Calculated properties

Q: What does GGA-PBEsol give for the H_i× defect in KCdSbCl6 (space group P312) (supercell size: 27 atoms)?
A: The net spin moment of the cell is 1 μB and the largest spin moment on one atom is 0.401 μB.

Q: What does PBEsol+SOC give for the Sc_V defect in scheelite-type yttrium orthovanadate (space group I4_1/a) (1/4 substitution)?
A: The net spin moment of the cell is 2 μB, the largest spin moment on one atom is 0.467 μB and the largest orbital moment on one atom, in size is 0.002 μB.

Task: estimate the HSE06+D3(BJ) result for the As_S defect in ordered InSe0.75S0.25 (space group P6_3mc) (1/6 substitution) (remark: doubtful).
Answer: net spin moment of the cell 1 μB

Q: What does r²SCAN+D3(BJ) give for the Nb_Hf defect (4-fold site) in ordered Hf0.5Zr0.5S1.5Te0.5 (space group P2/m) (1/4 substitution) (remark: doubtful)?
A: The net spin moment of the cell is 0.250 μB and the largest spin moment on one atom is 0.224 μB.

Q: What does GGA-PBEsol give for the Eu_Y defect in Sr3YRhO6 (space group R-3c) (1/4 substitution)?
A: The net spin moment of the cell is 6 μB and the largest spin moment on one atom is 6.146 μB.

Q: What does GGA-PBEsol give for Co substituting for Fe in Zr5FeSb3 (space group P63/mcm) (1 in 4) (remark: doubtful)?
A: The net spin moment of the cell is 2.211 μB.

Q: What does GGA-PBEsol give for the Vac_As× defect (site 1 of 3) in GaAl5PAs5 (space group R3) (supercell size: 24 atoms) (remark: doubtful)?
A: The net spin moment of the cell is 0.317 μB and the largest spin moment on one atom is 0.019 μB.

Task: estimate the AK13 result for the Na_i× defect in NaBa2Ni3O6 (space group Fmmm) (supercell size: 24 atoms).
Answer: net spin moment of the cell 1.001 μB and largest spin moment on one atom 0.288 μB

Q: What does SOGGA11 give for the Hf_Cu defect in wurtz-stannite Cu2CdSiS4 (1/8 substitution)?
A: The net spin moment of the cell is 0.926 μB and the largest spin moment on one atom is 0.348 μB.

Q: What does AK13 give for a neutral vanadium-on-In antisite defect (site 2 of 2) in VIn2AlO6 (space group R3) (supercell size: 40 atoms)?
A: The net spin moment of the cell is 9.998 μB and the largest spin moment on one atom is 1.957 μB.

Task: estimate the PBEsol+SOC result for the Mo_Al defect in cubic aluminum phosphide (1/27 substitution) (remark: doubtful: the moment doesn't fit the electron count, so bands are partly filled on this k-mesh).
Answer: net spin moment of the cell 1.757 μB, largest spin moment on one atom 1.118 μB and largest orbital moment on one atom, in size 0.033 μB

Task: estimate the r²SCAN+rVV10 result for the In_Sn defect in Na2SnBr4 (space group Cmmm) (1/4 substitution).
Answer: net spin moment of the cell 1 μB and largest spin moment on one atom 0.398 μB

Q: What does r²SCAN+D4 give for the Cl_O defect in CaOF (space group C2/m) (1/8 substitution)?
A: The net spin moment of the cell is 1 μB and the largest spin moment on one atom is 0.752 μB.

Q: What does DFT-LDA give for the In_Zn defect in ordered Cd0.5Zn0.5Te (space group R3m) (1/7 substitution) (remark: doubtful)?
A: The net spin moment of the cell is 0.000 μB and the largest spin moment on one atom is 0.000 μB.

Q: What does PBEsol+SOC give for the As_Mo defect in tetragonal strontium molybdate (1/4 substitution)?
A: The net spin moment of the cell is 1 μB, the largest spin moment on one atom is 0.169 μB and the largest orbital moment on one atom, in size is 0.000 μB.

Task: estimate the r²SCAN result for the Vac_Al× defect in Ga2Al3BN6 (space group R3) (supercell size: 48 atoms).
Answer: net spin moment of the cell 3 μB and largest spin moment on one atom 0.525 μB